Computed values

Rb8CrZr6Br20 in Fm-3m by r2SCAN+rVV10 -> nearest neighbours (Cr–Zr) 2.45 Å, nearest neighbours (Zr–Br) 2.77 Å, nearest neighbours (Rb–Br) 3.17 Å
C22H16Cl2CuN8O8 in P-1 by r2SCAN+rVV10 shifted to the HSE06 gap -> refractive index at long wavelengths 1.81, electronic permittivity 3.29, refractive index at 589 nm 1.87, birefringence at long wavelengths 0.491, birefringence at 589 nm 0.566, Abbe number 19
Mg2Pt3O8 in C2/m by r²SCAN -> electrons per atom (filled shells, Pt 5d) 7.6, band centre from the valence band top (filled shells, Pt 5d) -4.04 eV, electrons per atom (filled shells, O 2p) 5.0, band centre from the valence band top (filled shells, O 2p) -4.17 eV
SrPdO3 in P63mc by r²SCAN -> electrons per atom (filled shells, Pd 4d) 7.9, band centre from the valence band top (filled shells, Pd 4d) -3.99 eV, electrons per atom (filled shells, O 2p) 5.0, band centre from the valence band top (filled shells, O 2p) -2.78 eV